Computed values

amorphous Al2O3 with 7.2×10¹⁴ OH/cm², reaction Mo(C6H6)2 → Mo(C6H6)* + C6H6 at a full inhibitor layer of aniline (bound by aniline + OH* → C6H6N* + H2O; 4.5 per nm²), less one molecule per cell,, 1.11 nm² supercell, gas pressure 10 Pa; transition-state theory on r²SCAN+rVV10 (remark: not checked against measurements; from a constrained structure, not a true saddle; one patch of a glass that a learned potential made; the constraint may raise the top; the slab has a lower form; with estimated vibrations); log10 of the frequency factor for reaction of the adsorbed molecule in s⁻¹ at 250 °C 13.5; log10 of the forward rate constant from the adsorbed state (s⁻¹) at 250 °C -34.1
cristobalite-like GeSe2 [I-42d, tetragonal], point defect O_i; r²SCAN+rVV10 with HSE06 band edges (remark: a lower state may be missing; a further charge may be stable); highest stable defect charge state 2 e; lowest stable defect charge state -2 e
amorphous indium gallium zinc oxide with an atomic ratio of In:Ga:Zn = 1:3:6, O atom (bonded to 1 Ga and 2 Zn; 1.81 Å from the defect) at an O vacancy holding two H (charge +2; as one H on metal and a hydroxyl; the missing O was bonded to 1 In, 1 Ga and 2 Zn; nearest metals Ga at 1.9 Å, Zn at 2.0 Å, Zn at 2.2 Å, In at 3.1 Å and Ga at 3.5 Å); HSE06 on r²SCAN geometries (remark: such values missed their lab check; a learned potential made the glass); ¹⁷O quadrupole coupling C_Q (eQV_zz/h) -4.56 MHz
bare Ru(0001) surface, surface Ru atom (bonded to 9 Ru, and to N of the adsorbate; 0.1 Å above the adsorbate-free surface's top heavy atom; one of 2 alike) beside the adsorbed product of the step NH2* → NH* + H* (earlier: NH2 is adsorbed alone), surface coverage 0.99 nm⁻²; r²SCAN+rVV10 (remark: the product may have lower forms); shortest Ru–Ru bond length 2.59 Å; longest Ru–Ru bond length 2.86 Å; ruthenium–nitrogen bond distance to the adsorbate 2.00 Å
bare C54-phase TiSi2(001), MoO2Cl2 adsorbed on a full inhibitor layer of acetic acid (bound by AcOH → C2H3O2* + H*; 3.2 per nm²), 1.57 nm² surface unit cell; optB88-vdW//r²SCAN+rVV10 (remark: not checked against measurements; the slab has a lower form); E_ads of the molecule (negative = bound) -1.97 eV
interstitial F in amorphous Ga-Zn oxide (Ga:Zn = 1:1), at a site where it rests at charge -1 as a fluoride ion, with F bonded to Zn at 1.96 Å, Ga at 1.98 Å, Zn at 2.22 Å, Fermi level at the conduction band minimum, against ½F2; HSE06 (remark: a learned potential made the glass; not checked against measurements; one site in one model); energy required to form the defect in charge state -1 -3.18 eV
Si(111) with each topmost Si atom capped by a single H, gain peak (mostly the Si-H stretch of SiH bonded to three Si; the higher in wavenumber of 2 such) in the infrared difference spectrum (after less before, reacting groups only, field normal to the surface, 20 cm-1 line width) of the step Si-H* + SiMe3(NMe2) → Si-SiMe3* + HNMe2, 1.2 nm² supercell; r²SCAN+rVV10 (remark: not checked against measurements; this method's intensities are noisy on Si and Ge, and weak ones by twofold or more; the product may have lower forms); IR intensity increase ΔI per cell, as one line of the same peak height 30 km/mol
the aqueous half-reaction [CoCl2(H2O)4]⁺ + e⁻ ⇌ [CoCl2(H2O)4]; ωB97M-V/SMD//B3LYP-D4 with 12 explicit outer waters (remark: the method's mean absolute error on like measurements is 0.19 V); standard reduction potential vs. SHE 1.83 V